First-principles data

## amorphous InGaZnO4 with a surface OH density of 6.9 nm⁻², F atom (bonded to Zn and Ga of the surface) of reacted NF3 (split into FNO (with O from the slab, with no bond to the surface), F (on Ga and Zn) and F (on Ga)), coverage 0.86 × 10¹⁴ cm⁻²
r2SCAN+rVV10 results
remark: one small patch, and a learned potential made the glass; the surface is metastable, as it has a lower form; other products may be lower
F–Zn bond length to the surface: 1.91 angstrom
F–Ga bond length to the surface: 1.97 angstrom
vertical position with respect to the top non-H surface atom prior to adsorption: -0.6 angstrom